Simulation summary

B8P4Br6 (P-1) was studied in r²SCAN+rVV10, where its me* (10° from [01−1]) equals 1.3 m_e, its me* (4° from [011]) equals 4.7 m_e and its electron effective mass at 4° from the normal to the bc plane equals 31 m_e. RbK2H3 (Immm) was studied in r²SCAN, where its a-axis electron effective mass equals 0.45 m_e, its me* along b equals 0.53 m_e and its c-axis electron effective mass equals 0.67 m_e. Within r²SCAN+rVV10, ordered MoTe1.5S0.5 (P3m1) is found to have an electron effective mass in the ab plane of 0.57 m_e. Within r²SCAN, palladium diarsenide (C2/c) is found to have a me* along b of 0.15 m_e, an electron effective mass at 3° from the c axis of 0.19 m_e and an electron effective mass at 3° from the normal to the bc plane of 0.43 m_e. GaTc3O12 (R3c) was studied in r²SCAN, where its electron effective mass in the ab plane equals 18 m_e and its c-axis electron effective mass equals 15 m_e. Within r²SCAN, La3Y13O24 (C2) is found to have an effective mass of electrons at an angle of 6° to the crystallographic a axis of 0.63 m_e and an electron effective mass perpendicular to that direction of 0.69 m_e. Within r²SCAN, CuTi(PO4)2 (P2_1/m) is found to have a me* (5° from [101]) of 23 m_e and a me* along b of 41 m_e. Na2CaPuSe4 (P2/m) was studied in r²SCAN+rVV10, where its me* along b equals 22 m_e and its effective mass of electrons at an angle of 16° to the crystallographic a axis equals 29 m_e. Within r²SCAN, La2ZnO4 (Pnma) is found to have a me* along b of 0.58 m_e, a c-axis electron effective mass of 0.66 m_e and an a-axis electron effective mass of 0.66 m_e. Within r²SCAN+U, CrVO4-type titanium(III) phosphate (Cmcm) is found to have a me* along b of 4.0 m_e, an a-axis electron effective mass of 4.4 m_e and a c-axis electron effective mass of 6.0 m_e. MgCr2HfS6 (R3) was studied in r²SCAN, where its electron effective mass in the ab plane equals 1.1 m_e and its c-axis electron effective mass equals 1.3 m_e. Cs2Pb2TeSe2 (C2/m) was studied in r²SCAN+rVV10, where its me* along b equals 0.24 m_e, its electron effective mass at 5° from the normal to the bc plane equals 0.44 m_e and its electron effective mass at 5° from the c axis equals 2.4 m_e. Within r²SCAN+rVV10, TlCu2HfBr8 (P-1) is found to have a me* at 3° from b of 1.8 m_e, a me* (13° from [10−1]) of 8.1 m_e and a me* (25° from [1−11]) of 21 m_e. Within r²SCAN+rVV10, BiInSe3 (Pnma) is found to have a me* along b of 0.21 m_e, a c-axis electron effective mass of 0.43 m_e and an a-axis electron effective mass of 1.9 m_e. BiMnSe2Br (C2/m) was studied in r²SCAN+rVV10, where its me* along b equals 0.20 m_e, its electron effective mass at 14° from the normal to the ab plane equals 0.58 m_e and its effective mass of electrons at an angle of 14° to the crystallographic a axis equals 1.2 m_e. Within r²SCAN, RbK2GdNb2O8 (P-3m1) is found to have an electron effective mass in the ab plane of 0.90 m_e and a c-axis electron effective mass of 2.1 m_e. Ra3CdGe2O8 (P-3m1) was studied in r²SCAN, where its electron effective mass in the ab plane equals 0.32 m_e and its c-axis electron effective mass equals 0.34 m_e. C5H6BrNO4S (P2_1/c) was studied in r²SCAN+rVV10, where its electron effective mass at 25° from the normal to the bc plane equals 6.7 m_e and its me* (4° from [10−1]) equals 10 m_e. K3V3O8 (P-3m1) was studied in r²SCAN+U, where its electron effective mass in the ab plane equals 49 m_e. Within r²SCAN, K2TiTeO6 (R3) is found to have an electron effective mass in the ab plane of 0.70 m_e. LaTe2 (Immm) was studied in r²SCAN+rVV10, where its me* along b equals 0.098 m_e, its c-axis electron effective mass equals 8.2 m_e and its a-axis electron effective mass equals 24 m_e. RbSO2Br (Pmmn) was studied in r²SCAN+rVV10, where its a-axis electron effective mass equals 0.30 m_e and its me* along b equals 7.8 m_e. Within r²SCAN, AgPbSeF (P4/nmm) is found to have an electron effective mass in the ab plane of 0.58 m_e and a c-axis electron effective mass of 1.8 m_e. Within r²SCAN+U+rVV10, Rb2CrSnCl6 (C2/m) is found to have a me* along b of 3.5 m_e, an electron effective mass at 10° from the c axis of 7.8 m_e and an electron effective mass at 10° from the normal to the bc plane of 44 m_e. Within r²SCAN+rVV10, platinum triiodide (C2/c) is found to have a me* (13° from [101]) of 0.32 m_e, a me* along b of 0.35 m_e and a me* (24° from [10−1]) of 0.75 m_e. Within r²SCAN+U+rVV10, TlMgMnCl6 (P-3) is found to have an electron effective mass in the ab plane of 1.5 m_e and a c-axis electron effective mass of 1.4 m_e. K3Ce2TiS6 (C2/m) was studied in r²SCAN+rVV10, where its c-axis electron effective mass equals 2.4 m_e, its me* along b equals 3.8 m_e and its conduction-band effective mass along the bc-plane normal equals 5.2 m_e. Within r²SCAN+rVV10, YZnInTe3 (P2_1/m) is found to have a me* along b of 0.17 m_e, an electron effective mass at 3° from the c axis of 0.19 m_e and an electron effective mass at 3° from the normal to the bc plane of 4.4 m_e. Within r²SCAN, Pb2IrF8 (C2/m) is found to have an electron effective mass at 25° from the c axis of 17 m_e, a me* (17° from [101]) of 24 m_e and a me* along b of 30 m_e. Within r²SCAN, CsLiHfF6 (P-31c) is found to have an electron effective mass in the ab plane of 0.58 m_e and a c-axis electron effective mass of 0.66 m_e. Within r²SCAN, CaAg6F8 (R-3) is found to have an electron effective mass in the ab plane of 0.51 m_e and a c-axis electron effective mass of 0.62 m_e. C6H4Cl2N2O (C2/c) was studied in r²SCAN+rVV10, where its me* along b equals 2.8 m_e and its electron effective mass at 5° from the c axis equals 25 m_e.